InCsBr2 (No. 63) by r2SCAN meta-GGA -> mass per unit volume 4.40 g/cm³, energy above the lowest-energy combination of other phases 41 meV per atom, atomization energy per atom 2.81 eV/atom
scheelite-type W2GdLiO8 (No. 82) by r2SCAN meta-GGA -> mass per unit volume 7.32 g/cm³, energy above the lowest-energy combination of other phases 16 meV per atom, atomization energy per atom 6.39 eV/atom
ZrS2Cl2 (C2/m) by GGA-PBE -> mass per unit volume 2.64 g/cm³, energy above the lowest-energy combination of other phases -1 meV per atom, atomization energy per atom 4.46 eV/atom
ScMn2B2 (I4/mmm), no spin by r2SCAN meta-GGA -> mass per unit volume 5.70 g/cm³, atomization energy per atom 4.91 eV/atom, electronic DOS g(EF) 1.106 per eV per atom